First-principles data

| Formula | Space group | Case | Functional | Remark | Result |
|---|---|---|---|---|---|
| CdZnIn4O8 | R3m | - | r2SCAN | doubtful | hole effective mass m$_h$* harmonically averaged over directions 1.496 m_e |
| Mg$_4$AsPN$_6$ | #8 | - | r2SCAN+D3(BJ) | - | volume 11 Å3/atom |
| ThSF2 | Pmmn | - | MS0 | - | volume 16 Å3/atom |
| V$_4$AlC$_2$P | #187 | - | r2SCAN | - | electrical resistivity at 300 K 20 μΩ cm |
| YScInN$_3$ | #44 | - | mTASK | - | theoretical E$_g$ 2.3 eV |
| ordered CaCuP$_{0.5}$As$_{0.5}$ | #187 | - | mBEEF | - | volume 19 Å3/atom |
| ordered SrBr$_{1.75}$Cl$_{0.25}$ | #6 | - | r2SCAN | - | electron effective mass m* 0.35 m_e |
| CaRhO6I | P312 | on the lattice of BaRhO6I | LDA | - | theoretical direct band gap 1.263 eV |
| ordered Cu$_2$ZnSnSe$_{0.5}$S$_{3.5}$ | #6 | - | PBEsol | - | S-wave velocity of the polycrystalline material 2.488 km/s; Debye temperature from elastic constants 307.0 K |
| beryllium selenide (BeSe) | #164 | - | rev-vdW-DF2 | - | volume 18 Å3/atom |
| Ca$_2$ZrSnN$_4$ | #10 | at 4 GPa | HSE06 | without LO-TO splitting | highest phonon wavenumber at q = 0 (without LO–TO splitting) 651 1/cm |
| K2AgAs | Cmcm | - | HSE06 | - | theoretical E$_g$ 1.7 eV |